When gaseous GaF3(NH2Me) is calculated with PBE0-D3(BJ), the molecular dipole is 6.72 D, the E(HOMO) is -10.06 eV, the calculated HOMO-LUMO energy gap is 8.98 eV, the ZPE is 195.7 kJ/mol, the standard-state entropy at 298 K is 386 J/(mol K) and the harmonic wavenumber of the strongest infrared band is 693 cm-1. We ran r2SCAN+rVV10 on layered hexagonal (held flat) AlN with Sc on 27.1% of the cation sites (stress-free, one quasi-random Al35Sc13N48 cell) (remark: not checked against measurements) and found that its total energy relative to the wurtzite structure is 100.6 meV per formula unit. When SF4 adsorbed on bare Si(100), with buckled dimers (p(2×2)) (coverage 0.85 per nm², intact) is calculated with rev-vdW-DF2//r2SCAN+rVV10 (remark: the same calculation in r2SCAN+rVV10 missed its lab check; at best metastable, as a reacted form is lower in r2SCAN+rVV10), the E_ads (negative for stable adsorption) is -0.63 eV. We ran CCSD(T)//ωB97X-D3(BJ) on the reaction CF₃CH₂CHF₂(g) + e⁻ → CHF₂CHCF₃(g) + H⁻(g) (parent molecule: 1,1,1,3,3-pentafluoropropane) (remark: not checked against measurements) and found that its thermodynamic threshold (T = 0 K) is 3.75 eV. We ran HSE06 on r2SCAN+rVV10 geometries on polar orthorhombic (Pca21) Hf0.5Zr0.5O2 with Gd on 6.25% of the cation sites and compensating vacancies on 1.56% of the O sites ((001) film at 0% biaxial strain, one quasi-random Hf15Zr15Gd2O63 cell, uniform polarization reversal with the polar and spacer layers swapping roles) (remark: not checked against measurements) and found that its ferroelectric switching energy barrier is 46.5 meV per formula unit. We ran ωB97M-V//r2SCAN+rVV10 on the reaction Si(nPr)(OMe)3 → Si(nPr)(OMe)2* + OMe* (Si(nPr)(OMe)3 = trimethoxy(propyl)silane) on native oxide of tungsten, modeled as amorphous WO₃ with 4.1 OH per nm² (1.46 nm² cell) (remark: not checked against measurements; one patch of a glass that a learned potential made) and found that its energy change of reaction from isolated reactants to adsorbed products is -1.21 eV. When an O atom (bonded to 3 In and 1 Ga; 3.83 Å from the defect) at an O vacancy holding two H (charge 0; as two H on metals; the missing O was bonded to 1 In and 2 Ga; nearest metals Ga at 1.9 Å, Ga at 2.0 Å, In at 2.2 Å, In at 3.5 Å and Ga at 3.7 Å) in a-In-Ga-O (cation ratio In:Ga = 1:1) is calculated with LAK on r2SCAN geometries (remark: such values missed their lab check; a learned potential made the glass; the sign means little, as η is near 1), the C_Q (e²qQ/h) of ¹⁷O is -2.27 MHz. We ran r2SCAN-D4//ωB97X-D3(BJ) on electron-impact ion-pair formation from gas-phase IrOCl₄ giving IrCl₄⁺ and O⁻ (remark: not checked against measurements) and found that its thermodynamic threshold (T = 0 K) is 11.05 eV. We ran r2SCAN on r2SCAN+rVV10 geometries on the adsorbed product of the step O-H* + HfCl4 → O-HfCl3* + HCl on SiO₂(101) (α-cristobalite, OSiMe3: 2.4 nm⁻², OH: 2.4 nm⁻²) (coverage 0.61 per nm²) (remark: one of several forms of this termination; the product may have lower forms) and found that its change in vacuum level on adsorption (after minus before) is 0.15 eV. When an In atom (with a share of the trapped electrons; neighbours O at 2.20, 2.21, 2.33, 2.37 and 2.39 Å; nearest metal In at 3.18 Å; 2.86 Å from the defect) at interstitial H (charge -1; as a hydroxyl; nearest metals Zn at 2.5 Å, In at 2.7 Å, In at 2.7 Å, In at 2.9 Å and Ga at 3.1 Å) in amorphous mixed oxide of indium, gallium and zinc in the atomic proportions 4:2:3 is calculated with HSE06 ΔSCF on r2SCAN geometries (remark: not checked against measurements; a learned potential made the glass; it may ionize in a larger cell; metals trap two of the electrons, and in HSE06 such forms are almost never as stable as charge +1; without the cell's charged background, about 0.2 eV higher per unit of positive charge), the In 3d core-level binding energy shift relative to the In average in the defect-free film is -0.18 eV. We ran ωB97M-V//ωB97X-D3(BJ) on gaseous Mg(vinyl)2 (name: divinylmagnesium) and found that its ΔE_relax (cation, neutral geometry → cation geometry) is -0.45 eV. When the gas-phase reaction SiH3(NSi2H6) + HF → SiH2F(NSi2H6) + H2 (NSi2H6: disilylamido) is calculated with CCSD(T)//PBE0-D3(BJ) (remark: not checked against measurements; the barrier from the reactants' complex may be much higher), the H_TS − ΣH(separated reactants) at 298 K, one step is 116.8 kJ/mol. We ran rev-vdW-DF2 with HSE06 band edges on an Arᵢ center in monoclinic ordered In₀.₁₂₅Al₀.₈₇₅N (space group Cm) (an ordered alloy, with the pure elements as reservoirs) (remark: a lower state may be missing; not checked against measurements) and found that its formation energy with the Fermi level at midgap is 9.30 eV and its stable charge state q at midgap E_F is 0.00 e. When a free-standing (110) slab of polar orthorhombic (Pca21) Hf₀.₅Zr₀.₅O₂ with 8 cation layers (polar axis c, Hf and Zr in alternate planes, in-plane lattice relaxed, with areas as cut, bare) is calculated with PBEsol on r2SCAN+rVV10 geometries (remark: not checked against measurements), the specific surface energy (mean of both faces) is 1.58 J/m2, the relative energy with the bulk monoclinic (P21/c) phase set to zero is 508.4 meV per cation, the parent bulk phase energy with the monoclinic (P21/c) bulk set to zero is 55.8 meV per cation and the magnitude of the vacuum potential step across the slab is 0.00 eV. When the gas-phase protolysis SiCl(CH3)3 + HCl → SiCl2(CH3)2 + CH4 is calculated with transition-state theory with Eckart tunneling on ωB97M-V//ωB97X-D3(BJ) (remark: this method missed its lab check on rates), the log₁₀ of the rate coefficient in cm³ molecule⁻¹ s⁻¹ at 100 °C in the high-pressure limit is -34.9, the log₁₀ of the rate coefficient in cm³ molecule⁻¹ s⁻¹ at 200 °C in the high-pressure limit is -30.4, the log₁₀ of the rate coefficient in cm³ molecule⁻¹ s⁻¹ at 300 °C in the high-pressure limit is -27.4 and the log₁₀ of the rate coefficient in cm³ molecule⁻¹ s⁻¹ at 400 °C in the high-pressure limit is -25.3. We ran rev-vdW-DF2 on the transition state for diffusion of H into the Si-terminated MnP-type RhSi(011) surface (axes b < a < c, 1.3 H atoms/nm², between its most stable site up to 2.15 Å deep and that 2.15 to 4.3 Å deep) and found that its H vibrational frequency (lower of two transverse modes, frozen lattice) is 1044 cm-1 and its wavenumber ν̃ of the higher of two localised H modes across the path in a static lattice is 1902 cm-1. We ran rev-vdW-DF2//r2SCAN+rVV10 on the reaction [CH3O3S]* + Ru(EtCp)2 → EtCp* + [CH3O3S]Ru(EtCp) (Ru(EtCp)2 = bis(ethylcyclopentadienyl)ruthenium) at a full inhibitor layer of methanesulfonic acid (bound by MeSO3H + NH2* → CH3SO3* + NH3; 3.4 per nm²), less one molecule per cell, on amorphous Si3N4 with 4.3 NH2 and 4.3 NH per nm² (1.16 nm² cell) (remark: not checked against measurements; from a constrained structure, not a true saddle; its edge-sharing tetrahedra may be unusually reactive; one patch of a glass that a learned potential made; the slab has a lower form) and found that its transition-state energy relative to the separated reactants is 4.46 eV and its ΔE‡ (from the adsorbed state) is 5.24 eV. We ran r2SCAN+rVV10 on sub-stoichiometric tetragonal Hf₀.₅Zr₀.₅O₂ (P42/nmc) with 1.56% uncompensated vacancies on O sites (clamped to the polar phase's (111) plane at -2% biaxial strain, in its own lowest orientation, one quasi-random Hf16Zr16O63 cell) (remark: the tetragonal cell is distorted, and is tetragonal only on average) and found that its unit-cell volume per cation site is 34.08 Å^3 and its average in-plane normal stress, (σ_1 + σ_2)/2, tension positive is 1.7 GPa. When a vacancy of O in cubic Y2O3 (space group Ia-3) (charge +1, spin 1/2, about C1 symmetry, nucleus: O with 4 Y at 2.17 to 2.35 Å, 6.23 Å from the atom with the most spin) is calculated with HSE06, the l = 1 component of the spin population in the atom's PAW sphere is 0.006 electrons. When the reaction Zr-O + HCl → Zr-Cl + H-O of one molecule with one Zr-O bond in ZrO₂ (amorphous) (at one 1.94 Å bond picked for a low transition state and for a low product, with the attacked Zr bonded to 6 O, and the leaving O to 2 Zr at an angle of 150° to the bond) is calculated with rev-vdW-DF2 on r2SCAN+rVV10 geometries (remark: the same calculation in r2SCAN+rVV10 missed its lab check on reaction energies; a learned potential made the glass; other bonds change too; the search is unsure in glasses with a metal; the molecule falls apart with no barrier; includes a lasting rearrangement of the glass), the energy of reaction from the separated gas molecule and glass, negative when energetically favored is -0.59 eV. We ran LAK on r2SCAN geometries on an H atom (of a hydroxyl; nearest O at 1.017 and 1.61 Å; its O has Ga at 1.96 Å (which has 4 O), Zn at 1.99 Å (4 O), Zn at 2.14 Å (4 O)) at interstitial H (charge -1; as a hydroxyl; nearest metals Ga at 2.4 Å, Zn at 2.5 Å, Zn at 2.5 Å, Zn at 2.7 Å and Ga at 2.7 Å) in amorphous In-Ga-Zn oxide (In:Ga:Zn = 1:3:2) (remark: such values missed their lab check, which had only other elements; a learned potential made the glass; metals trap two of the electrons, and in HSE06 such forms are almost never as stable as charge +1; includes a lasting rearrangement of the glass) and found that its ²H quadrupole coupling constant C_Q is 0.152 MHz and its asymmetry parameter η of the electric field gradient tensor is 0.04. When a Cu(Si) center in zinc-blende Si₀.₅Ge₀.₅ (an ordered alloy, in its lowest form at each charge) is calculated with HSE06 (remark: the spin is unsure; not checked against measurements), the change in charged-state formation energy at E_F = VBM, q = -1, hydrostatic ΔV/V = -1.5% is -16 meV, the change in charged-state formation energy at E_F = VBM, q = -1, hydrostatic ΔV/V = +1.5% is 12 meV, the ΔE_f at -2% biaxial strain in the (001) plane, lowest-energy defect orientation, q = -1, E_F = E_VBM is -299 meV, the ΔE_f at +2% biaxial strain in the (001) plane, lowest-energy defect orientation, q = -1, E_F = E_VBM is -424 meV, the E_form(ε = -1%) − E_form(ε = 0), uniaxial σ ∥ [110], q = -1, E_F = E_V, lowest-energy orientation is -136 meV and the E_form(ε = +1%) − E_form(ε = 0), uniaxial σ ∥ [110], q = -1, E_F = E_V, lowest-energy orientation is -102 meV. We ran RPBE on the O interstitial at the (110) twin boundary of MnP-type NiSi (1.47 solute atoms per nm²) (remark: not checked against measurements) and found that its segregation energy from the same sort of site in bulk NiSi (negative if bound) at the most stable site is -0.64 eV. When the germanium recoil atom in cubic germanium (space group Fd3̄m) (bonded to 4 Ge, 144-atom cell at 0 K, kicked about 3° off [-1-1-1], 69° from pointing at a bonded neighbour, on a line that passes 2.1 Å from the Ge atom 4.2 Å ahead, one trajectory after a recoil of 9.95 eV) is calculated with HSE06 on r2SCAN geometries (remark: not checked against measurements), the stored energy E_stored of the displacement damage after structural relaxation is 6.20 eV.